First-principles data

(Ca, Zr)-codoped w-AlN with Ca on 8.33% and Zr on 8.33% of cation sites ((0001) film, +1% epitaxial strain, one Al40Ca4Zr4N48 SQS supercell) was studied in r2SCAN+rVV10 (remark: not checked against measurements), where its ε_⊥^S (static, E ⊥ c) equals 9.17 and its static dielectric constant along c at fixed strain equals 11.61. Within DFT-HSE06, wurtzite Al0.67Sc0.33N with Be on 6.25% of the cation sites and compensating vacancies on 2.08% of the N sites (stress-free, one quasi-random Al29Sc16Be3N47 cell) is found to have an ε_⊥^S (static, E ⊥ c) of 9.58 and a static dielectric constant along c at fixed strain of 12.94. Within DFT-PBEsol, wurtzite Ga0.75Sc0.25N with Al on 25% of the cation sites (stress-free, one quasi-random Ga24Sc12Al12N48 cell) (remark: not checked against measurements) is found to have an ε_⊥^S (static, E ⊥ c) of 10.50 and a static dielectric constant along c at fixed strain of 13.11. (Ca, Si)-codoped w-AlN with Ca on 8.33% and Si on 8.33% of cation sites ((0001) film, -2% epitaxial strain, one Al40Ca4Si4N48 SQS supercell) was studied in DFT-r2SCAN (remark: not checked against measurements), where its ε_⊥^S (static, E ⊥ c) equals 8.10 and its static dielectric constant along c at fixed strain equals 9.68. (Sr, Si)-codoped w-AlN with Sr on 12.5% and Si on 12.5% of cation sites (relaxed lattice parameters and positions (zero stress), one Al36Sr6Si6N48 SQS, no configurational averaging) was studied in r2SCAN+rVV10, where its ε_⊥^S (static, E ⊥ c) equals 9.40 and its static dielectric constant along c at fixed strain equals 10.23. Within DFT (LDA), wurtzite GaN with Sr on 25% of the cation sites and Hf on 25% of the cation sites (stress-free, one quasi-random Ga24Sr12Hf12N48 cell) (remark: not checked against measurements) is found to have an ε_⊥^S (static, E ⊥ c) of 12.93 and a static dielectric constant along c at fixed strain of 16.18. wurtzite AlN with Mg on 37.5% of the cation sites and W on 12.5% of the cation sites (stress-free, one quasi-random Al24Mg18W6N48 cell) was studied in DFT-HSE06, where its ε_⊥^S (static, E ⊥ c) equals 9.79 and its static dielectric constant along c at fixed strain equals 15.59. (Mg, Ti)-codoped w-GaN with Mg on 8.33% and Ti on 8.33% of cation sites (relaxed lattice parameters and positions (zero stress), one Ga40Mg4Ti4N48 SQS, no configurational averaging) was studied in r2SCAN+rVV10 (remark: not checked against measurements), where its ε_⊥^S (static, E ⊥ c) equals 10.21 and its static dielectric constant along c at fixed strain equals 11.87. Within r2SCAN+rVV10, wurtzite GaN with Hf on 18.8% of the cation sites and compensating vacancies on 6.25% of the cation sites (stress-free, one quasi-random Ga36Hf9N48 cell) (remark: not checked against measurements) is found to have an ε_⊥^S (static, E ⊥ c) of 10.49 and a static dielectric constant along c at fixed strain of 15.61. Within r2SCAN+rVV10, w-Al0.67Sc0.33N:Gd with Gd at 4.17% of cation sites (relaxed lattice parameters and positions (zero stress), one Al30Sc16Gd2N48 SQS, no configurational averaging) is found to have an ε_⊥^S (static, E ⊥ c) of 9.81 and a static dielectric constant along c at fixed strain of 13.61. wurtzite GaN with Ca on 16.7% of the cation sites and Si on 16.7% of the cation sites ((0001) film at -2% biaxial strain, one quasi-random Ga32Ca8Si8N48 cell) was studied in r2SCAN+rVV10 (remark: not checked against measurements), where its ε_⊥^S (static, E ⊥ c) equals 10.07 and its static dielectric constant along c at fixed strain equals 11.84. wurtzite AlN with In on 33.3% of the cation sites ((0001) film at 0% biaxial strain, one quasi-random Al32In16N48 cell) was studied in DFT (LDA) (remark: not checked against measurements), where its ε_⊥^S (static, E ⊥ c) equals 9.40 and its static dielectric constant along c at fixed strain equals 10.75. Within DFT (LDA), wurtzite GaN with Zn on 16.7% of the cation sites and Ti on 16.7% of the cation sites (stress-free, one quasi-random Ga32Zn8Ti8N48 cell) (remark: not checked against measurements) is found to have an ε_⊥^S (static, E ⊥ c) of 11.75 and a static dielectric constant along c at fixed strain of 13.66. Within DFT-PBEsol, w-GaN:Lu with Lu at 33.3% of cation sites ((0001) film, -3% epitaxial strain, one Ga32Lu16N48 SQS supercell) (remark: not checked against measurements) is found to have an ε_⊥^S (static, E ⊥ c) of 10.65 and a static dielectric constant along c at fixed strain of 12.21. Within r2SCAN+rVV10, w-GaN:B with B at 4.17% of cation sites ((0001) film, -1% epitaxial strain, one Ga46B2N48 SQS supercell) (remark: not checked against measurements) is found to have an ε_⊥^S (static, E ⊥ c) of 9.38 and a static dielectric constant along c at fixed strain of 10.54. w-AlN:In with In at 33.3% of cation sites (relaxed lattice parameters and positions (zero stress), one Al32In16N48 SQS, no configurational averaging) was studied in DFT-HSE06, where its ε_⊥^S (static, E ⊥ c) equals 8.90 and its static dielectric constant along c at fixed strain equals 10.23. (Ca, Zr)-codoped w-AlN with Ca on 4.17% and Zr on 4.17% of cation sites (relaxed lattice parameters and positions (zero stress), one Al44Ca2Zr2N48 SQS, no configurational averaging) was studied in DFT-PBEsol, where its ε_⊥^S (static, E ⊥ c) equals 8.85 and its static dielectric constant along c at fixed strain equals 11.02. (B, Y)-codoped w-AlN with B on 16.7% and Y on 16.7% of cation sites (relaxed lattice parameters and positions (zero stress), one Al32B8Y8N48 SQS, no configurational averaging) was studied in DFT-PBEsol, where its ε_⊥^S (static, E ⊥ c) equals 11.46 and its static dielectric constant along c at fixed strain equals 14.15. w-GaN:Sc with Sc at 25% of cation sites ((0001) film, +2% epitaxial strain, one Ga36Sc12N48 SQS supercell) was studied in DFT-r2SCAN (remark: not checked against measurements), where its ε_⊥^S (static, E ⊥ c) equals 11.01 and its static dielectric constant along c at fixed strain equals 13.71. Within r2SCAN+rVV10, (Mg, Sn)-codoped w-AlN with Mg on 25% and Sn on 25% of cation sites (relaxed lattice parameters and positions (zero stress), one Al24Mg12Sn12N48 SQS, no configurational averaging) is found to have an ε_⊥^S (static, E ⊥ c) of 9.15 and a static dielectric constant along c at fixed strain of 10.80. wurtzite AlN with Mg on 8.33% of the cation sites and O on 8.33% of the anion sites (stress-free, one quasi-random Al44Mg4N44O4 cell) was studied in DFT-HSE06, where its ε_⊥^S (static, E ⊥ c) equals 7.63 and its static dielectric constant along c at fixed strain equals 9.27. Within DFT-PBEsol, (Ga, Lu)-codoped w-AlN with Ga on 16.7% and Lu on 16.7% of cation sites (relaxed lattice parameters and positions (zero stress), one Al32Ga8Lu8N48 SQS, no configurational averaging) is found to have an ε_⊥^S (static, E ⊥ c) of 9.45 and a static dielectric constant along c at fixed strain of 11.42. Within DFT-PBEsol, wurtzite GaN with Ca on 4.17% of the cation sites and Si on 4.17% of the cation sites (stress-free, one quasi-random Ga44Ca2Si2N48 cell) (remark: not checked against measurements) is found to have an ε_⊥^S (static, E ⊥ c) of 10.30 and a static dielectric constant along c at fixed strain of 11.35. (Mg, Zr)-codoped w-AlN with Mg on 16.7% and Zr on 16.7% of cation sites ((0001) film, +3% epitaxial strain, one Al32Mg8Zr8N48 SQS supercell) was studied in DFT-PBEsol (remark: not checked against measurements), where its ε_⊥^S (static, E ⊥ c) equals 10.49 and its static dielectric constant along c at fixed strain equals 16.97.